Computed values

Mo(110), with half a layer of O in threefold hollows (2×1), Cl atom (in Cl3Hf; bonded to Hf, and to Mo of the surface) of reacted HfCl4 (split into Cl3Hf (on Mo and O) and Cl (on Mo)), coverage 0.89 per nm²
functional: r2SCAN+rVV10
remark: other products may be lower
internuclear distance of the chlorine-hafnium bond: 2.46 Å
bond length between adsorbate Cl and surface Mo: 2.64 Å
height above the topmost non-hydrogen atom of the adsorbate-free surface: 1.4 Å

clean Pt(111), ordered monolayer of the thiol C11H24S (R-SH → RS* + ½ H2, R = undecyl), surface density 3.75 molecules per nm², 1 in each cell
functional: r2SCAN+rVV10 on rev-vdW-DF2 geometries
remark: this kind of calculation missed its lab check; such changes were mostly too negative
work function shift relative to the uncoated surface: -2.05 eV

amorphous SiO2 with 4.1 OH per nm², reaction O-[C3H9Si]* + MoOF4 → O-MoOF3* + [C3H9Si]F at a full inhibitor layer of (dimethylamino)trimethylsilane (bound by SiMe3(NMe2) + H* → SiC3H9* + C2H7N; 2.8 per nm²), 1.45 nm² cell
functional: ωB97M-V//r2SCAN+rVV10
remark: not checked against measurements; one patch of a glass that a learned potential made; the slab has a lower form
final-state energy with products adsorbed, relative to reactants at infinite separation: -0.90 eV

a-In-Ga-O (cation ratio In:Ga = 3:1), O atom (bonded to 4 In; 2.63 Å from the defect) at an O vacancy holding one H (charge -1; as H on metal; the missing O was bonded to 3 In and 1 Ga; nearest metals In at 2.0 Å, Ga at 2.1 Å, In at 2.5 Å, In at 3.3 Å and In at 3.6 Å)
functional: DFT (r2SCAN)
remark: such values missed their lab check; a learned potential made the glass; it may ionize in a larger cell; metals trap two of the electrons, and in HSE06 such forms are almost never as stable as charge +1; includes a lasting rearrangement of the glass
NQCC C_Q for ¹⁷O: -2.27 MHz
electric-field-gradient (EFG) asymmetry η: 0.23

orthorhombic CaRhIn (Pnma, orthorhombic), after r2SCAN structural relaxation, unit cell with b < a < c
functional: LAK + Boltzmann transport with a constant mean free path
remark: not checked against measurements
orbital MR (B ⊥ I, Bλ = 100 T nm, three-axis average): 3.1 %
orbital MR (B ⊥ I, Bλ = 1000 T nm, three-axis average): 56 %
longitudinal orbital magnetoresistance Δρ/ρ at Bℓ = 100 T nm, averaged over three axes: 1.7 %
longitudinal orbital magnetoresistance Δρ/ρ at Bℓ = 1000 T nm, averaged over three axes: 27 %

cubic copper (Fm-3m, cubic), complex of an interstitial C atom and a substitutional S_Cu defect, pair at 1.75 Å in a cell of 108 lattice sites, no bridging host atoms, 4 Cu in the first shell of C
functional: PBEsol on rescaled r2SCAN geometries
remark: not checked against measurements
E<sub>b</sub> (positive if bound): 0.033 eV

freestanding MgO thin film with (210) surfaces and 16 cation layers derived from the Fm-3m rocksalt structure, 2×1 slab, coverage of 4 H<sub>2</sub>O per 39 Å² on each face
functional: r2SCAN+rVV10
remark: not checked against measurements
mean cation–H<sub>2</sub>O bond distance for 1-fold coordinated H<sub>2</sub>O at the surface: 2.17 Å
average Bader charge on surface H<sub>2</sub>O species coordinated to 1 metal atom: -0.06 e

regular network Ga-O bond near the interface of a-InGa<sub>3</sub>Zn<sub>2</sub>O<sub>8</sub> with an a-HfO<sub>2</sub> overlayer, 2.2 Å into the amorphous InGa3Zn2O8 from interface 1, total charge 0, reaction: Ga-O + NH3 → Ga-NH2 + H-O
functional: r2SCAN+rVV10
remark: one path at one site in one model; more than one step, with one saddle converged; not checked against measurements
transition-state energy relative to the isolated neutral site and gas-phase NH<sub>3</sub>: 0.99 eV

amorphous Si3N4 with 4.3 NH2 and 4.3 NH per nm², tetrakis(dimethylamido)hafnium adsorbed on a full inhibitor layer of acetylacetone (enol) (bound by Hacac + NH2* → C5H7O2* + NH3; 3.4 per nm²), less one molecule per cell,, 1.16 nm² cell
functional: ωB97M-V//r2SCAN+rVV10
remark: not checked against measurements; one patch of a glass that a learned potential made; the slab has a lower form
ΔE<sub>ads</sub> for the molecularly adsorbed state (negative = stable): -1.11 eV

second transition state in the aqueous cleavage of the Si-N bond of Si(OH)2F-NHSiH3 (a cluster model of silicon nitride) by HF with H3O⁺, 3 further explicit waters, etchant at 1 mol/L, its parts already together, associative path; at this point: Si-N breaks
functional: B3LYP-D4/C-PCM
Si(central)–N(leaving) bond length: 2.728 Å
imaginary-mode frequency ν<sub>i</sub> (magnitude): 48 cm-1

amorphous-phase Si<sub>2</sub>N<sub>2</sub>O, reaction Si-N + H2O → Si-OH + H-N of one molecule with one Si-N bond, one site picked for a low product, d(Si–N) = 1.87 Å, CN(attacked Si) = 1 O + 3 N, CN(leaving N) = 3 Si, ∠Si–N–Si = 89° and 153° to this bond
functional: PBE0-D3(BJ) on r2SCAN+rVV10 geometries
remark: a learned potential made the glass
calculated band gap at Γ of the host cell before the molecule is added: 4.96 eV
calculated reactant-state energy gap of the cell at the Gamma point (molecule alongside): 4.93 eV
calculated band gap E<sub>g</sub> of the simulation cell (Γ point, product): 5.08 eV

the gas-phase dissociative electron attachment e⁻ + SnMe2 → SnMe⁻ + CH3
functional: ωB97M-V//ωB97X-D3(BJ)
remark: not checked against measurements
E<sub>th</sub> (thermochemical, 0 K): 1.54 eV

gas-phase DI channel e⁻ + AlCl2(NC4H8) → 2e⁻ + AlCl(NC4H8)⁺ + Cl, ligand: pyrrolidino
functional: PBE0-D3(BJ)//ωB97X-D3(BJ)
remark: not checked against measurements
E<sub>th</sub> (thermochemical, 0 K): 12.00 eV

hexagonal zinc oxide (P6<sub>3</sub>mc, hexagonal), iodine on an oxygen site at an I1-type (0001) stacking fault, net charge +1 e
functional: HSE06 on r2SCAN geometries
remark: not checked against measurements
dopant segregation energy at the site closest to the fault plane, taken from the side of the polar fault with the lower dopant energy, negative values meaning segregation is favored: -0.033 eV
dopant segregation energy at the most favorable site near the fault, taken from the side of the polar fault with the lower dopant energy, negative values meaning segregation is favored: -0.065 eV

cyclo[C(CH2CH3)(O)CHCHCHCHCH] adsorbed on Ru(0001)
functional: RPBE//rev-vdW-DF2
remark: the same calculation in rev-vdW-DF2 missed its lab check
energy of formation from CH<sub>4</sub>(g), H<sub>2</sub>O(g) and H<sub>2</sub>(g): 8.97 eV

HfO<sub>2</sub>-covered Si(001), O atom (bonded to 3 Hf at 2.06 to 2.15 Å; 3.7 Å from the defect's centre; 2.6 Å into the amorphous HfO2 from the interface) at an O vacancy (charge 0; 4.2 Å into the amorphous HfO2 from the interface) in a stack
functional: hybrid DFT (HSE06)
remark: one small model of the interface
q_O (IAO, ground state): -0.77 e

the reaction SiBr3N(CH3)2* → N(CH3)2* + SiBr3* on Si-terminated TiSi(210) (axes b < c < a)
functional: r2SCAN+rVV10//rev-vdW-DF2
remark: the same calculation in rev-vdW-DF2 missed its lab check
activation energy from the adsorbed reactant: 1.41 eV
E<sub>TS</sub> relative to the gas-phase reactant: 0.37 eV

Ne–Se pair (neutral atoms, isolated), lowest state found, head-on (180° c.m. scattering), c.m. energies
functional: scalar-relativistic LDA
remark: not checked against measurements
minimum internuclear distance at a collision energy of 1 eV: 2.042 Å
minimum internuclear distance at a collision energy of 3 eV: 1.646 Å
minimum internuclear distance at a collision energy of 10 eV: 1.344 Å
minimum internuclear distance at a collision energy of 30 eV: 1.104 Å
minimum internuclear distance at a collision energy of 100 eV: 0.865 Å
minimum internuclear distance at a collision energy of 300 eV: 0.657 Å

the aqueous equilibrium [Fe(H2O)6]³⁺ + NO3⁻ ⇌ [Fe(NO3)(H2O)5]²⁺ + H2O, ligand, in any protonation state: nitrate
functional: ωB97M-V/C-PCM//B3LYP-D4 with no outer waters
remark: the same calculation in ωB97M-V/SMD missed its lab check
log10 of the association constant at 25 °C: 10.9

amorphous HfO<sub>2</sub>/amorphous SiO<sub>2</sub> stack sandwiched between TiN(001) electrodes with 1.7 additional oxygen atoms/nm², N atom (bonded to 1 Ti at 1.91 Å and 2 Hf at 1.96 to 2.07 Å; 0.1 Å from the defect's centre; 2.0 Å into the amorphous HfO2 from the electrode's outer plane) at an O vacancy (2.1 Å into the amorphous HfO2 from the electrode's outer plane) in a stack
functional: LAK ΔSCF on r2SCAN geometries
remark: atoms' shifts narrowly missed their lab check; one small model of the interface; includes a wider rearrangement of the stack; atoms move off their sites
ΔE<sub>B</sub>(N 1s) relative to the same atom in the defect-free system: -0.85 eV

single F atom on a pristine freestanding 1H-WS<sub>2</sub> monolayer
functional: rev-vdW-DF2 on r2SCAN+rVV10 geometries
remark: r2SCAN+rVV10 missed the one such barrier measured; partly strain, at r2SCAN+rVV10's lattice constant
TS energy for crossing the sheet (free-atom reference): 1.75 eV
energy relative to ½ F2 (at the transition state for passing through): 2.93 eV

gaseous Y(OMe)3, name: trimethoxoyttrium
functional: ωB97M-V//ωB97X-D3(BJ)
remark: not checked against measurements
IE_ad: 8.71 eV
vertical electron affinity: 0.11 eV
adiabatic electron affinity: 0.32 eV
negative-ion vertical detachment energy: 0.53 eV

a-InGaZnO (In:Ga:Zn = 4:1:1), O atom (bonded to 3 In; 3.02 Å from the defect) at interstitial H (charge -1; as a hydroxyl; nearest metals In at 2.4 Å, Zn at 2.5 Å, In at 2.5 Å, In at 2.8 Å and In at 2.9 Å)
functional: DFT (r2SCAN)
remark: not checked against measurements; a learned potential made the glass; metals trap two of the electrons, and in HSE06 such forms are almost never as stable as charge +1; includes a lasting rearrangement of the glass; without the cell's charged background, about 0.2 eV higher per unit of positive charge; with the core hole its sign may differ
O 1s binding energy shift in the initial-state approximation, relative to the O mean in the pristine film: -0.11 eV
initial-state ΔBE(O 1s) vs. the same atom without the defect: 0.06 eV

WH2(cyclo[CCHCHCHCH])Cp adsorbed on W(110)
functional: rev-vdW-DF2
Bader net charge Q<sub>ads</sub>: -1.17 e
ΔΦ upon adsorption (1 adsorbate per 1.78 nm²): -0.85 eV
highest unscaled harmonic adsorbate frequency ω<sub>max</sub>: 3162 cm-1

(2×1)-reconstructed Si<sub>0.5</sub>Ge<sub>0.5</sub>(100) with each dimer atom capped by one H, SiHCl3 adsorbed, in-plane cell area 1.22 nm²
functional: r2SCAN+rVV10
remark: one random arrangement of the alloy
d(Si_ads–H_surf), shortest: 2.97 Å

aqueous oxidation of the Si-Sb bond of SiH2(OH)-SbH2 (a cluster model of antimony-doped silicon) by HO2⁻, 1 M etchant, +3 explicit H2O, multi-step oxidation
functional: DLPNO-CCSD(T)/CBS//B3LYP-D4 plus ωB97M-V/SMD solvation
remark: this method missed its lab check
activation free energy at 25 °C (largest rise from the reactants or any earlier minimum): 36.6 kJ/mol
lg(k/s⁻¹) per bond from Eyring theory at 25 °C and c(etchant) = 1 mol/L: 6.4

OH-terminated wz-CoO(0001), 5.7 bridge-bonded OH per nm², a model for cobalt's native oxide, reaction O-H* + Hf(NEtMe)4 → O-Hf(NEtMe)3* + HNEtMe (Hf(NEtMe)4 = tetrakis(ethylmethylamido)hafnium), 1.40 nm² periodic slab, gas held at 10 Pa
functional: transition-state theory on HSE06-D3(BJ)//r2SCAN+rVV10
remark: r2SCAN+rVV10 missed its lab check on sticking probabilities; includes a rearrangement of the surface
log10 of the net turnover frequency in s⁻¹ at 150 °C, neglecting competing reactions: 4.1
log10 of the net turnover frequency in s⁻¹ at 250 °C, neglecting competing reactions: 4.1
log10 of the net turnover frequency in s⁻¹ at 350 °C, neglecting competing reactions: 4.0
log10 of the net turnover frequency in s⁻¹ at 450 °C, neglecting competing reactions: 4.0

cubic ruthenium aluminide (Pm-3m, cubic), Sn diffusing by the vacancy mechanism, replacing ruthenium, with a ruthenium-site vacancy as its partner
functional: RPBE on r2SCAN geometries
remark: the same calculation in r2SCAN missed its lab check; may not be converged with the cell's size; an upper bound
activation energy for diffusion with a frozen-in vacancy concentration: 2.05 eV

tetragonal copper dialuminide (I4/mcm, tetragonal), native Al interstitial
functional: PBEsol + transition-state theory with r2SCAN vibrations
remark: the same calculation in r2SCAN missed its lab check on diffusion in compounds; its lowest form is Al on Cu's site plus Cu interstitial
lg D of the defect itself, ⊥ c, 300 °C, D in cm² s⁻¹: -9.7

single As-for-Mo substitution 4.6 Å deep in the Mo/Si-terminated (110) slab of tetragonal MoSi<sub>2</sub>
functional: rev-vdW-DF2
As height above the topmost atoms of the clean surface: -3.99 Å
shift of As from its lattice site: 0.62 Å
As–Si NN distance: 2.43 Å
As–Mo NN distance: 2.81 Å
Bader effective charge of As: -0.44 e
maximum host-atom displacement: 0.42 Å

monoclinic IGZO (P2/m, monoclinic), F at an interstitial site, Ga and Zn ordered in rows, charge -1, atom: Zn with 5 O at 1.99 to 2.30 Å and 1 F at 2.02 Å, 2.0 Å from the defect
functional: HSE06 ΔSCF on r2SCAN geometries
remark: such values missed their lab check, which had only other elements
Zn 2p binding energy shift with respect to the pristine bulk: -0.48 eV

the bcc Mo(110) / D023 Al3Zr(114) junction, listed from the bottom up, matched at 16:2 surface cells, strained by up to 1.9%, each crystal's close-packed rows turned from the last one's by 15°
functional: RPBE
remark: the same calculation in r2SCAN missed its lab check; an idealized interface
Mo/Al<sub>3</sub>Zr work of adhesion, Mo lower and Al<sub>3</sub>Zr upper: 3.00 J m-2